Crystal	Symmetry	System	Theory	Remark	Result
the reaction cyclo[C(CH3)(O)CHCCCH]* → CH3C(O)CHCCCH* on Rh(100)	-	-	r²SCAN+rVV10//rev-vdW-DF2	the same calculation in rev-vdW-DF2 missed its lab check	E$_{a}$ from the adsorbed reactant 1.19 eV
In replacing Si near the amorphous SiO$_{2}$/amorphous InGaZnO$_{4}$ interface (structural model 2)	-	0.3 Å into the amorphous SiO2 from interface 1, at a site bonded to 4 O, Fermi level at the VBM of amorphous InGaZnO4, against tetragonal In and Si	r²SCAN	one site in one model; includes a wider rearrangement of the stack; not converged with the cell's size; not checked against measurements	ΔE$_{f}$, charge state +1 6.67 eV
vacuum-separated Hf$_{0.5}$Zr$_{0.5}$O$_{2}$ (010) slab containing 6 cation planes and constructed from the antipolar orthorhombic structure (space group Pbca)	-	orientation given in the axes of a 10.0 × 5.2 × 5.1 Å cell, Hf planes alternating with Zr planes, 2 H$_{2}$O per surface, in-plane cell area 51 Å²	r²SCAN+rVV10	not checked against measurements; the bare film is only metastable; sensitive to the arrangement of H	ΔIP vs. bare film (bulk VBM reference, mean of both surfaces) -1.44 eV
amorphous Ga-Zn oxide (Ga:Zn = 1:5)	-	O vacancy holding one H (charge 0; as H on metal; the missing O was bonded to 2 Ga and 1 Zn; nearest metals Ga at 1.8 Å, Ga at 1.8 Å, Zn at 1.9 Å, Zn at 3.3 Å and Zn at 3.4 Å)	HSE	not checked against measurements; a learned potential made the glass; it may ionize in a larger cell	E$_{q}$ − ½(E_(q−1) + E_(q+1)) (> 0: charge state q never stable) 1.15 eV
thermal ALD of TaN on N-terminated ε-TaN(10-11) from TaBr5, then N2H4	-	doses: 10 Pa for 2 s then 100 Pa for 10 s, with 5 s purges	a mean-field microkinetic model on rev-vdW-DF2 (worse than guessing on published processes)	this model missed its lab check; the model lacks some of a nitride's states, so a lack of growth may be false; no growth of TaN; that may be false, as this functional puts deposition too far uphill	net areal density of N atoms added per cycle at 100 °C 0.00 atoms/nm²; net areal density of Ta atoms added per cycle at 100 °C 0.00 atoms/nm²
diamond-cubic germanium	No. 227	Ge vacancy paired with a substitutional C dopant (VGe–CGe), at the measured lattice, charge -3, C3v symmetry, atom: the defect's C, with 3 Ge as neighbours	r²SCAN	a nearby empty level may soften the modes too much	Einstein frequency along the stiffest axis (all other atoms fixed) 613 cm⁻¹; ν̃_E (intermediate-stiffness axis, all other atoms fixed) 612 cm⁻¹; lowest principal Einstein frequency of the atom with the rest of the lattice held fixed 270 cm⁻¹
Si dangling bond back-bonded to three O atoms near the SiO$_{2}$/Si(110) interface	-	4.3 Å into the amorphous SiO2 from interface 2, total charge 0, reaction: Si-H + HCl → Si-Cl + H2	RPBE + transition-state theory with a kT/h prefactor	one path at one site in one model; not checked against measurements	log10 k$_{r}$ (s⁻¹, ZPE-corrected, T = 125 °C) -18.9; log10 k$_{r}$ (s⁻¹, ZPE-corrected, T = 400 °C) -5.6
Al(N(CH3)2)3 adsorbed on Al-terminated RuAl(100) precovered with 1.9 tmm per nm²	-	1.61 nm² cell, tmm: trimethylenemethane	rev-vdW-DF2	-	net atoms-in-molecules (AIM) charge of the adsorbate -0.44 e; work function change upon adsorption, ΔΦ -0.29 eV; highest unscaled harmonic adsorbate frequency ω$_{max}$ 3087 cm⁻¹
a-In-Ga-O (cation ratio In:Ga = 1:2)	-	O atom (bonded to 1 In and 2 Ga; 3.34 Å from the defect) at an O vacancy (charge +2; the missing O was bonded to 2 Ga; nearest metals Ga at 1.9 Å, Ga at 2.7 Å, Ga at 2.8 Å, In at 2.8 Å and Ga at 3.1 Å)	r²SCAN	not checked against measurements; a learned potential made the glass; without the cell's charged background, about 0.2 eV higher per unit of positive charge; with the core hole its sign may differ	initial-state ΔBE(O 1s) vs. the O mean in the defect-free film -0.09 eV; O 1s BE shift (initial state only, same atom, defective minus pristine) 0.20 eV
bare TiO$_{2}$(110) in the rutile structure	-	ordered monolayer of the thiol C6H5F9S (R-SH → RS* + H*, R = 1H,1H,2H,2H-perfluorohexyl, H* on a surface anion), molecular coverage 3.49 nm⁻², 2 per periodic cell	r²SCAN+rVV10 on rev-vdW-DF2 geometries	not checked against measurements; sensitive to the slab's thickness; protons moved, so the layer isn't quite the equation's product	energy of reaction per attached molecule starting from the unfunctionalised substrate and the gas (negative if downhill) -1.49 eV
ordered Mg$_{0.25}$Zn$_{0.75}$Se	No. 215	Ge substituting for Mg (GeMg), alloy with an ordered atomic arrangement	r²SCAN	-	shortest Ge–Se separation, defect charge +2 2.41 Å; Δr(Ge) from the lattice site, q = +2 0.01 Å; shortest Ge–Se separation, defect charge 0 2.69 Å; Δr(Ge) from the lattice site, q = 0 0.02 Å
amorphous In-Ga-Zn oxide (In:Ga:Zn = 1:2:1)	-	O atom (bonded to 1 In, 2 Ga and 1 Zn; 3.82 Å from the defect) at interstitial H (charge -1; as a hydroxyl; nearest metals Ga at 2.3 Å, Ga at 2.3 Å, Zn at 2.8 Å, Zn at 3.0 Å and In at 3.0 Å)	r²SCAN	not checked against measurements; a learned potential made the glass; metals trap two of the electrons, and in HSE06 such forms are almost never as stable as charge +1; includes a lasting rearrangement of the glass; without the cell's charged background, about 0.2 eV higher per unit of positive charge; with the core hole its sign may differ	initial-state ΔBE(O 1s) vs. the O mean in the defect-free film 0.02 eV; O 1s BE shift (initial state only, same atom, defective minus pristine) -0.32 eV
gas-phase silylation Hf(N(CH3)2)3Cp + SiH4 → Hf(N(CH3)2)2(SiH3)Cp + HN(CH3)2	-	-	transition-state theory with Eckart tunneling on ωB97M-V//ωB97X-D3(BJ)	not checked against measurements	log10(k$_{∞}$/cm³ molecule⁻¹ s⁻¹) at 100 °C -30.9; log10(k$_{∞}$/cm³ molecule⁻¹ s⁻¹) at 200 °C -27.3; log10(k$_{∞}$/cm³ molecule⁻¹ s⁻¹) at 300 °C -24.9; log10(k$_{∞}$/cm³ molecule⁻¹ s⁻¹) at 400 °C -23.2
monoclinic zirconium oxide	No. 14	Cl substituting for O paired with C substituting for O (ClO–CO), charge 0, spin 1/2, on the O site with 4 Zr at a mean 2.21 Å and the O site with 3 Zr at a mean 2.09 Å, about C1 symmetry, nucleus: Cl with 3 Zr at 2.43 to 2.58 Å, 1 C at 2.49 Å and 3 O at 2.67 to 2.78 Å, part of the defect, 2.49 Å from the atom with the most spin	r²SCAN on HSE06 geometries	this charge is never the stable one; the isotropic part lacks core polarization; in a test radical the isotropic part was over 25% off the all-electron value	a$_{iso}$(³⁵Cl) 71.3 MHz; ³⁵Cl dipolar hyperfine constant T (A∥ = a$_{iso}$ + 2T) 15.3 MHz
4H-carborundum	No. 186	Si on the C site paired with C on the Si site (SiC–CSi), 4H polytype, charge +1, spin 1/2, on the hexagonal site of C and the quasi-cubic site of Si, about Cs symmetry, nucleus: C with 4 Si at 1.87 to 1.91 Å, 3.11 Å from the atom with the most spin, mean of 2 alike	r²SCAN on HSE06 geometries	in a test radical the isotropic part was over 25% off the all-electron value	A$_{iso}$(¹³C) 26.7 MHz; axial component b of the carbon-13 hyperfine tensor (A∥ = a + 2b) 12.5 MHz
AlP (F-43m) with Te on 3.12% of the P sites (7.6×10²⁰ cm⁻³)	-	periodic array of neutral dopants, at the undoped r2SCAN lattice, no spin-orbit coupling	HSE06 on r²SCAN geometries	not checked against measurements	ε$_{F}$ − ε$_{c}$ for rigid undoped-host bands at matched electron concentration 0.363 eV; Fermi-level DOS of the undoped crystal in the rigid-band approximation (RBA) at the same electron density n 3.6e+21 per eV per cm³
acid hydrolysis of the Si–O bond in the SiO$_{2}$ cluster model Si(OH)$_{2}$F-OSi(OH)$_{3}$ by aqueous H$_{3}$O⁺	-	2 added explicit waters, c(etchant) = 1 mol/L, along the associative path	ωB97M-V/SMD//B3LYP-D4	this method missed its lab check; probably too high, as the hydronium must stay beside the bond	ΔG$_{RC}$ relative to isolated reactants (T = 25 °C) 23.5 kJ/mol; ΔG$_{TS1}$ relative to the sum of the isolated reactants (Si–O bond making, T = 25 °C) 57.3 kJ/mol; Gibbs free energy at 25 °C of adduct intermediate Int1 referenced to the infinitely separated reactants 52.1 kJ/mol; TS2 free energy referenced to the free reactants (H-transfer step, T = 25 °C) 83.0 kJ/mol; Gibbs free energy of the second intermediate (adduct) relative to the separated reactants at 25 °C 79.3 kJ/mol; G$_{rel}$ of the product complex (25 °C, reference: infinitely separated reactants) 47.3 kJ/mol
ordered Ga$_{0.875}$Al$_{0.125}$As	No. 216	Gd substituting for Al (GdAl), alloy with an ordered atomic arrangement	HSE	-	only thermodynamically stable charge state 0.00 e
Y transport along the coincidence interface of Rh(111) with SiO$_{2}$(0001) (α-quartz, O-terminated)	-	13:4 surface unit cells, twist angle 13.9°, in-plane strain in SiO$_{2}$ of -1.5% and -1.5%	GGA-PBEsol	the same calculation in r2SCAN missed its lab check; an idealized interface	relative stability of substitutional Y (energy above the lowest-energy Y state there) 0.49 eV; substitutional yttrium–rhodium vacancy pair energy relative to the most stable yttrium state there 0.00 eV
gaseous SbH2(NEt2)	-	name: (diethylamido)dihydridoantimony	binary-encounter-Bethe (BEB) theory on G0W0 levels//ωB97X-D3(BJ)	not checked against measurements	peak position of the electron-impact ionization cross section 68 eV
wurtzite zinc monoxide	No. 186	As interstitial (As$_\text{i}$), charge state +3	r²SCAN	its structure depends on the supercell's size	on-site force constant of As along the softest direction 20.3 eV/Å²; middle eigenvalue of the on-site force-constant matrix of As 22.7 eV/Å²; on-site IFC of As (stiffest axis) 28.6 eV/Å²
clean NiSi(010) (Pnma setting, b the shortest axis)	-	C atom (bonded to 3 H and C; one of 8 alike) of intact adsorbed Ti(OiPr)4, adsorbed at a surface density of 0.44 × 10¹⁴ per cm²	r²SCAN+rVV10	the thin slab distorts; the surface is metastable, as it has a lower form; partly dissociated, with a bond stretched by over 18%	d_C-H 1.09 Å; bonded C–C distance 1.51 Å; height above the topmost non-hydrogen atom of the adsorbate-free surface 3.4 Å
a-In-Zn-O (cation ratio In:Zn = 5:1)	-	In atom (bonded to 5 O at 2.09 to 2.16 Å) (the lower in coupling of 2 such), defect-free quenched configuration #4	r²SCAN with semicore states	such values missed their lab check, which had only other elements; a learned potential made the glass	¹¹⁵In nuclear quadrupole coupling constant (C_Q) -206 MHz
monoclinic hafnium dioxide	-	W substituting for Hf paired with Sc substituting for Hf (WHf–ScHf), charge -1, spin 1, about C1 symmetry, nucleus: Sc with 7 O at 2.07 to 2.35 Å, part of the defect, 3.25 Å from the atom with the most spin	HSE	transition-metal guests' couplings missed their lab check	a$_{iso}$(⁴⁵Sc) 3.61 MHz; (A$_{∥}$ − a$_{iso}$)/2 for the ⁴⁵Sc nucleus 0.60 MHz